{"formula": "cubic HfN", "sg": "Fm-3m", "case": "vacancy-mediated migration of Bi, substitutional on the Hf site, paired with a Hf vacancy, chemical potentials limited by the elemental phases or spontaneous vacancy formation, competing compounds neglected", "xc": "PBEsol on r2SCAN geometries", "remark": "the same calculation in r2SCAN missed its lab check; diffusion in real samples may be far faster", "activation energy of diffusion with equilibrium vacancies, Hf-rich [eV]": 6.41, "activation energy of diffusion with equilibrium vacancies, N-rich [eV]": 4.51}
{"formula": "OH-terminated anatase TiO₂(001) (4.7 terminal OH nm⁻²)", "case": "C atom (in CHO2; bonded to H and 2 O) of the adsorbed product of the step OH* + HCOOH → O2CH* + H2O, θ = 0.78 nm⁻²", "xc": "PBEsol ΔSCF on r2SCAN+rVV10 geometries", "remark": "not checked against measurements; the real surface's full reconstruction is left out; the product may have lower forms; less sure, as electrons probably drifted into a level that the hole pulls down", "ΔEb(C 1s) relative to the C site with bonds to H and 2 O in an isolated HCOOH molecule [eV]": -1.20}
{"formula": "formation of HCOO* and H* from HCOOH* on the Rh(211) slab with EtCp preadsorbed at a surface density of 1.7 nm⁻²", "case": "periodic surface cell of 1.78 square nanometres", "xc": "rev-vdW-DF2", "length of the breaking O-H bond in the transition state [Å]": 1.43, "TS imaginary mode frequency with a frozen slab (absolute value) [cm^-1]": 700, "net Bader charge of the adsorbate at the transition state [e]": -0.35, "zero-point energy correction to the forward activation energy [eV]": -0.19}
{"formula": "AlN(10-10), with one NH2 on each top Al and one H on each top N", "case": "N atom (in C3H10AlN2O; bonded to 2 H and N; accepting 2 H bonds from N) of the adsorbed product of the step N-AlMe(OiPr)* + N2H4 → N-Al(OiPr)(NHNH2)* + CH4 (earlier: AlMe2(OiPr) monomer binds at N-H and loses Me as CH4), coverage 1.08 per nm²", "xc": "HSE06 ΔSCF on r2SCAN+rVV10 geometries", "remark": "its lab check passed, but had no case like this; the product may have lower forms", "binding energy Eb of the nitrogen 1s level with respect to the vacuum level of the surface without adsorbates (calibrated to one measured line) [eV]": 404.44, "XPS chemical shift of N 1s from the substrate component [eV]": 3.50}
{"formula": "bare Cu2O(111)", "case": "surface Cu atom (bonded to O; 2.9 Å below the adsorbate-free surface's top heavy atom; one of 3 alike) beside reacted AlMe2(OiPr) (split into C4H10AlO (on Cu and O) and CH3 (on O)), coverage 0.81 per nm²", "xc": "PBEsol ΔSCF on r2SCAN+rVV10 geometries", "remark": "its lab check passed, but had no case like this; another termination may be more stable; the surface is metastable, as it has a lower form; includes a rearrangement of the slab; other products may be lower; less sure for a transition metal in a compound", "XPS chemical shift of Cu 2p3/2 from the substrate component [eV]": 0.16}
{"formula": "reaction Ni(PF3)* → Ni* + PF3* on Ni/Si-terminated NiSi(010) (axes b < a < c)", "xc": "harmonic transition-state theory on r2SCAN+rVV10//rev-vdW-DF2", "remark": "the same calculation in rev-vdW-DF2 missed its lab check on barriers; the surface itself rearranges; no saddle, as the path falls straight to the products", "log10(k1/s⁻¹), forward step, T = 200 °C": 6.7, "log10(k1/s⁻¹), forward step, T = 300 °C": 7.7, "log10(k1/s⁻¹), forward step, T = 400 °C": 8.3, "log10(k_rev/s⁻¹) at 300 °C, per site at unit coverages": 12.2}
{"formula": "CoH(PF₃)₄* dissociation to Co(PF₃)₄* and H* on the Co/Si-terminated CoSi(100) surface at a preadsorbed PF₃ coverage of 2.6 nm⁻²", "case": "periodic surface cell of 1.56 square nanometres", "xc": "RPBE//rev-vdW-DF2", "remark": "the reactant is unbound in this method, so this means little", "activation barrier relative to the adsorbed reactant [eV]": 1.08}
{"formula": "Ge(100)-(2×1) with 0.5 ML OH and 0.5 ML H (one of each on every dimer, OH all on one side of the row)", "case": "band of the torsion of OH bonded to Ge (the lower in wavenumber of 2 such; one mode per cell) at the reacting site after the step O-H* + SiMe3(NMe2) → O-SiMe3* + HNMe2, slab model with a cell area of 1.3 nm²", "xc": "rev-vdW-DF2", "remark": "not checked against measurements; the product may have lower forms", "IIR per cell (E ⊥ surface) [km/mol]": 2.4}
{"formula": "WO₃ with an amorphous structure", "case": "reaction W-O + H2S → W-SH + H-O of one molecule with one W-O bond, single typical site: bond length 2.02 Å, W under attack with 5 O neighbors, departing O with 2 W neighbors and a bond angle of 170°", "xc": "transition-state theory on r2SCAN+rVV10", "remark": "not checked against measurements; a learned potential made the glass; other bonds change too; its cells are open ones, with large voids; the search is unsure in glasses with a metal; rough, as the saddle's unstable mode wasn't resolved; the attacked bond doesn't fully break; no tunnelling or back reaction", "common logarithm of the rate constant in s⁻¹ at T = 400 °C, given a molecule neighboring the bond": 3.3, "log10 per-bond rate (s⁻¹, equilibrated with 1 bar of gas, 400 °C)": 1.2, "common logarithm of the rate constant in s⁻¹ at T = 900 °C, given a molecule neighboring the bond": 6.8, "log10 per-bond rate (s⁻¹, equilibrated with 1 bar of gas, 900 °C)": 2.8}
{"formula": "gaseous GeMe3(CH2tBu)", "case": "name: trimethyl(neopentyl)germane", "xc": "binary-encounter-Bethe (BEB) theory on G0W0 levels//ωB97X-D3(BJ)", "remark": "not checked against measurements", "⟨σ_ion v⟩ for Maxwellian electrons at kT_e = 2 eV [m³/s]": 5.8e-16, "⟨σ_ion v⟩ for Maxwellian electrons at kT_e = 3 eV [m³/s]": 5.2e-15, "⟨σ_ion v⟩ for Maxwellian electrons at kT_e = 5 eV [m³/s]": 3.7e-14, "⟨σ_ion v⟩ for Maxwellian electrons at kT_e = 10 eV [m³/s]": 2e-13}
{"formula": "amorphous indium-zinc oxide (1:3 In:Zn)", "case": "In atom (bonded to 6 O; 3.85 Å from the defect) at an O vacancy holding one H (charge -1; as H on metal; the missing O was bonded to 1 In and 3 Zn; nearest metals Zn at 1.9 Å, Zn at 2.1 Å, Zn at 2.1 Å, In at 2.2 Å and Zn at 3.1 Å)", "xc": "r2SCAN", "remark": "such values missed their lab check, which had only other elements; a learned potential made the glass; it may ionize in a larger cell; metals trap two of the electrons, and in HSE06 such forms are almost never as stable as charge +1", "¹¹⁵In quadrupole coupling C_Q (eQV_zz/h) [MHz]": -212, "ηQ": 0.87}
{"formula": "amorphous In-Ga-Zn-O (In:Ga:Zn = 3:1:1)", "case": "O atom (bonded to 1 In and 2 Ga; 3.81 Å from the defect) at interstitial H (charge -1; as a hydroxyl; nearest metals Ga at 2.4 Å, In at 2.5 Å, In at 2.6 Å, Ga at 2.9 Å and In at 3.1 Å)", "xc": "r2SCAN", "remark": "not checked against measurements; a learned potential made the glass; it may ionize in a larger cell; metals trap two of the electrons, and in HSE06 such forms are almost never as stable as charge +1; includes a lasting rearrangement of the glass; without the cell's charged background, about 0.2 eV higher per unit of positive charge; with the core hole its sign may differ", "O 1s BE shift (initial state only) vs. mean O BE of the defect-free film [eV]": -0.20, "initial-state oxygen 1s core-electron binding energy minus that of the same atom without the defect [eV]": -0.05}
{"formula": "amorphous In-Ga oxide (In:Ga = 1:5)", "case": "O atom (neighbours Ga at 1.84 Å (which has 4 O), Ga at 1.88 Å (5 O), Ga at 2.07 Å (5 O)), defect-free, quenched sample 1, 1 eV broadening, energy scale calibrated to ZnO's measured peak", "xc": "LAK with a full core hole on r2SCAN geometries", "remark": "not checked against measurements; a learned potential made the glass", "σ_peak (O K-edge absorption, 1st of 5 peaks) [Mb]": 1.14, "O K-edge XAS peak cross-section (peak 2 of 5) [Mb]": 1.01, "maximum cross-section of the 3rd of 5 peaks in the O K-edge absorption spectrum [Mb]": 0.73, "O K-edge XAS peak cross-section (peak 4 of 5) [Mb]": 0.46, "O K-edge XAS peak cross-section (peak 5 of 5) [Mb]": 0.45}
{"formula": "loss of one Cl atom from adsorbed AlCl₃ to the Ir(111) surface, leaving AlCl₂* and Cl*, at an AlCl precoverage of 4.8 per nm²", "case": "periodic surface cell of 1.03 square nanometres", "xc": "harmonic transition-state theory on optB88-vdW//rev-vdW-DF2", "remark": "the same calculation in rev-vdW-DF2 missed its lab check on clean surfaces' barriers", "log10(k_rev/s⁻¹) at 300 °C, per site at unit coverages": 10.6, "log10 γ (reaction probability per gas-phase collision with the surface, no blocking by the layer, 300 °C)": 0.0}
{"formula": "the reaction NH3* → NH2* + H* on Mo(321) precovered with 3.0 (CH3)3CN per nm²", "case": "1.67 nm² cell", "xc": "harmonic transition-state theory on rev-vdW-DF2", "remark": "this method missed its lab check on clean surfaces' barriers; the layer has a lower arrangement that the search missed; counts from the reactant's rearranged layer; the top may be too high, as its layer is in a higher form than the reactant's; the search may have missed a lower arrangement of the layer", "log10(k_rev/s⁻¹) at 300 °C, per site at unit coverages": -4.7}
{"formula": "monoclinic HfO₂", "sg": "P2₁/c", "case": "Si-Al pair (Si_Hf–Al_Hf), energetically preferred configuration in each charge state", "xc": "r2SCAN", "remark": "not checked against measurements", "lowest principal value of the elastic dipole tensor for q = -1, EF = E_VBM (positive = expansive) [eV]": -20.1, "middle eigenvalue of the elastic dipole tensor, charge state -1, EF at the valence band maximum (positive for lattice expansion) [eV]": -6.9, "largest principal elastic dipole component, q = -1, Fermi level referenced to and set at the VBM (positive sign for lattice dilation) [eV]": 5.3}
{"formula": "gaseous WCp2H2", "case": "name: bis(cyclopentadienyl)dihydridotungsten", "xc": "G0W0@ωB97X-D3(BJ)//ωB97X-D3(BJ)", "remark": "not checked against measurements", "vertical ionization energy from occupied level 1 (counted from the HOMO, degenerate levels as one) [eV]": 6.0, "vertical ionization energy from occupied level 2 (counted from the HOMO, degenerate levels as one) [eV]": 8.9, "vertical ionization energy from occupied level 3 (counted from the HOMO, degenerate levels as one) [eV]": 9.5, "vertical ionization energy from occupied level 4 (counted from the HOMO, degenerate levels as one) [eV]": 9.6, "vertical ionization energy from occupied level 5 (counted from the HOMO, degenerate levels as one) [eV]": 9.8, "vertical ionization energy from occupied level 6 (counted from the HOMO, degenerate levels as one) [eV]": 9.8}
{"formula": "Ru", "sg": "Fm-3m", "case": "in tension along [221], other stresses relaxed", "xc": "r2SCAN", "remark": "past the first instability in r2SCAN", "elastic strain energy per atom under a tensile strain of 5% [meV/atom]": 51.5, "elastic strain energy per atom under a tensile strain of 7.5% [meV/atom]": 108.4, "elastic strain energy per atom under a tensile strain of 10% [meV/atom]": 180.1, "elastic strain energy per atom under a tensile strain of 12.5% [meV/atom]": 261.8, "elastic strain energy per atom under a tensile strain of 15% [meV/atom]": 348.1, "elastic strain energy per atom under a tensile strain of 16.2% [meV/atom]": 390.7}
{"formula": "β-Si₃N₄(10-10) covered with NH₂ (4.5 nm⁻²) and NH (4.5 nm⁻²)", "case": "band of the Si-N stretch of NH2 bonded to Si (mixed with the motion of the slab's own bonds; 6 modes per cell) at the reacting site before the step N-H* + HfCl4 → N-HfCl3* + HCl, slab model with a cell area of 1.3 nm²", "xc": "rev-vdW-DF2", "remark": "not checked against measurements", "IIR per cell (E ⊥ surface) [km/mol]": 190}
{"formula": "wurtzite Zn₀.₆₇Mg₀.₃₃O with scandium substituted on 8.33% of cation sites and a compensating cation-vacancy concentration of 4.17% of cation sites", "case": "cell and ions relaxed to zero stress, one Zn₂₆Mg₁₆Sc₄O₄₈ SQS cell, single ferroelectric domain", "xc": "LDA", "remark": "the same calculation in r2SCAN+rVV10 missed its lab check; functionals disagree widely", "d33,f piezo coefficient of a clamped thin film (c-axis direction) [pm/V]": 21.68}
{"formula": "cleavage of the Hf–O bond by aqueous F⁻ in the Hf(OH)₃-OHf(OH)₃ cluster model of HfO₂", "case": "4 extra explicit H2O, [etchant] = 1 M, incoming ligand coordinates to the metal first", "xc": "PBE0-D3(BJ)/SMD//B3LYP-D4", "remark": "this method missed its lab check; the change with temperature is unreliable; the metal has fewer neighbors than in many solids, so may react far more easily than its film; the metal may hold too few waters; ωB97M-V's barriers on metals are below measured ones; forms with a further bridge, which can be much lower, were left out", "per-bond log10 TST rate (rate in s⁻¹) for 1 M etchant at T = 80 °C": 4.3}
{"formula": "ScBr₃/Al₃Sc(111) adsorption system (Al/Sc-terminated, 5.2 C₂H₅/nm² preadsorbed)", "case": "periodic surface cell of 1.16 square nanometres", "xc": "rev-vdW-DF2", "q_Bader(ads) [e]": -0.08, "adsorption-induced work function change [eV]": 1.58, "highest-frequency harmonic mode of the adsorbate [cm^-1]": 332}
{"formula": "amorphous-state AlOF", "case": "ligand transfer F* + SiCl(CH3)3 → Cl* + SiF(CH3)3, which hands Cl to a top Al atom (originally bonded to 4 F and 2 O), in-plane supercell area: 1.39 nm2", "xc": "ωB97M-V//r2SCAN+rVV10", "remark": "r2SCAN+rVV10 missed its lab check on barriers; a more strongly bound state lies off this path; one site of one small amorphous model; the starting site has a lower form", "highest overall barrier between any state and a later state, with the desorption step counted [eV]": 1.29}
{"formula": "Sn-doped layered hexagonal Zn₀.₆₇Mg₀.₃₃O with charge-compensating cation vacancies (Sn on 4.17%, vacancies on 4.17% of cation sites), layers held flat", "case": "cell and ions relaxed to zero stress, single Zn₂₈Mg₁₆Sn₂O₄₈ SQS cell", "xc": "HSE06 on r2SCAN+rVV10 geometries", "remark": "not checked against measurements", "total energy difference with respect to the wurtzite phase [meV per formula unit]": 25.1}